Simulation summary

compound & symmetry & method & result \\
\hline
C12H18N4O & P-1 & r²SCAN + SOC & valence-band spin splitting 0.00 meV; valence-band spin-splitting constant 0.00 eV Å; conduction band spin-splitting energy 0.00 meV; conduction-band spin-splitting constant α 0.00 eV Å \\
AuLiC$_{2}$ & P$\bar{6}$m2 & DFT-r2SCAN & DOS effective mass m$_{d}$* of the conduction band 0.59 mₑ; effective density of states for electrons at T = 300 K 1.1e+19 per cm³; ΔE to next CB 3.12 eV; hole eff. mass 0.94 mₑ; hole density-of-states effective mass 2.7 mₑ; valence band effective density of states N$_{v}$ at 300 K 1.1e+20 per cm³ \\
NaCsAsH & P3m1 & r²SCAN+rVV10 & in-plane (ab) electron effective mass 0.28 mₑ; electron effective mass along c 0.42 mₑ \\
Pd$_{3}$La$_{3}$Si & C2/m & DFT-r2SCAN & plasma energy 2.59 eV; r.m.s. Fermi speed 3.04 ×10⁵ m/s; product of resistivity and mean free path 24.4 ×10⁻¹⁶ Ω m²; lowest Drude plasma frequency 2.01 eV; plasma frequency along the direction where it is highest 2.91 eV; ρλ product along the best axis 18.0 ×10⁻¹⁶ Ω m² \\
Rb$_{3}$B$_{12}$H$_{12}$At & R$\bar{3}$m & DFT-r2SCAN & DOS effective mass m$_{d}$* of the conduction band 0.40 mₑ; effective density of states for electrons at T = 300 K 6.3e+18 per cm³; ΔE to next CB 0.90 eV; hole eff. mass 2.5 mₑ; hole density-of-states effective mass 9.8 mₑ; valence band effective density of states N$_{v}$ at 300 K 7.7e+20 per cm³ \\
KSr3Br7 & C2/m & r²SCAN+rVV10 shifted to the HSE06 gap & RI (long-wavelength limit) 1.75; ε$_{inf}$ 3.05; refractive index n (λ = 589 nm) 1.78; long-wavelength birefringence 0.023; refractive-index anisotropy at 589 nm 0.026; Abbe no. 35 \\
CoBiRbCl$_{6}$ & C2 & r²SCAN+U+rVV10 & hole mass along the b-axis 5.5 mₑ; valence-band hole effective mass at an angle of 13° to c 6.9 mₑ; valence-band hole effective mass at an angle of 13° to the reciprocal axis a* 8.8 mₑ \\
rubidium potassium fluoride (Rb4KF6) & R-3c, #167 & DFT-r2SCAN & product of resistivity and electron mean free path along the least favourable axis 132 ×10⁻¹⁶ Ω m²; degree of spin polarization of the current -100 % \\
IrSnK$_{3}$Cl$_{8}$ & Pmn2$_{1}$ & r²SCAN+rVV10 & energy above hull (E$_{hull}$) 45 meV per atom; cohesion energy 3.51 eV/atom; density 3.44 g/cm³; ΔH$_{f}$ (incl. SOC) -1.639 eV/atom \\
GaZn$_{6}$AuBa$_{2}$ & C2/m & DFT-r2SCAN & product of resistivity and electron mean free path along the least favourable axis 36.7 ×10⁻¹⁶ Ω m² \\
PdRhY$_{2}$ & Pmc2$_{1}$ & DFT-r2SCAN & formation energy per atom -0.88 eV/atom \\
Ge$_{2}$MoO$_{6}$ & C2/c & r²SCAN+U & hydrostatic pressure coefficient of the energy gap 31.3 meV/GPa; calculated volumetric deformation potential of the energy gap -2.53 eV; fractional change in magnetic moment per fractional change in volume 0.09; modulus of hydrostatic compression 80.8 GPa \\